DFT results

We ran r²SCAN on Cu2GaAlSe4 (space group I-4) and found that its n(Cu 3d) per atom summed over filled states is 9.8, its occupied Cu 3d band center relative to the valence band maximum is -1.72 eV, its n(Ga 4s) per atom summed over filled states is 1.1, its occupied Ga 4s band center relative to the valence band maximum is -7.90 eV, its n(Ga 4p) per atom summed over filled states is 1.7 and its n(Al 3p) per atom summed over filled states is 1.6.
When cubic K3Sb is calculated with r2SCAN+rVV10 shifted to the HSE06 gap, the coefficient of direct absorption for 589 nm light is 6.9 per μm and the ideal solar cell efficiency η (thickness L = 0.5 μm, direct absorption) is 30.8 %.
We ran r2SCAN+rVV10 on rhombohedral Bi2MgSc (space group R3m, #160) and found that its CIE L* is 74, its a* coordinate in CIELAB color space is 1, its CIELAB b* is 2 and its C* value in CIELAB color space is 2.
We ran r²SCAN on trigonal Sn2Ag2ScY (space group P3m1, #156) and found that its B0 is 81 GPa.